DFT results

| Compound | Space group | Functional | Volume [Å3/atom] |
|---|---|---|---|
| AgAuO2 | P21/m | r2SCAN+D3(BJ) | 14.2 |